DFT results

Ba2ZrTiO6 (space group Fm-3m) was studied in DFT-PBE, where its effective mass of electrons equals 0.64 m_0.